| Crystal | Symmetry | Method | Formation energy [eV per atom] |
|---|---|---|---|
| Ga6Se7 (gallium selenide) | P2_1/m | PBE | -0.43 |
| Ge4Si | C2/m | PET-OMAD-S (machine-learned potential) | 0.01 |
| K2ZrWO6 (potassium zirconium tungsten oxide) | P4/mmm | PBEsol | -2.51 |
| Ni3Zn3Ge2 (nickel zinc germanide) | Pm | PET-OMat-S (machine-learned potential) | -0.12 |
| MgScGaO4 (magnesium scandium gallium oxide) | R3m | MACE-MPA-0+D3(BJ) (machine-learned potential) | -2.91 |
| STe4Zn5 | R3m | PBEsol | -0.44 |
| CaCd2S3 (calcium cadmium sulfide) | Cmmm | AM05 | -0.83 |
| Sc5VN6 (scandium vanadium nitride) | P-3m1 | PBEsol | -1.95 |